Computed values

LAK on r²SCAN geometries predicts that a Ga atom (bonded to 4 O; 3.06 Å from the defect) at interstitial H (charge -1; as H on metal; nearest metals In at 1.9 Å, In at 2.1 Å, Ga at 3.1 Å, Zn at 3.3 Å and Zn at 3.5 Å) in low-density amorphous InGaZnO$_{4}$ (5.24 g/cm³) (remark: such values missed their lab check; a learned potential made the glass; usually not the lowest form at this charge; the sign means little, as η is near 1) has a ⁷¹Ga QCC (C_Q) of -11.6 MHz.